- In-site-doped InP (F-43m) with 6.1×10²⁰ Hf atoms per cm³ (3.12% of that sublattice), periodic array of neutral dopants, at the undoped r2SCAN+rVV10 lattice, no spin-orbit coupling: r2SCAN (remark: not checked against measurements; dopant states pin the Fermi level, so the carrier count is an estimate) Hf share of the CB edge 0.3 %, exchange splitting of the conduction band minimum (minority minus majority spin) 0.010 eV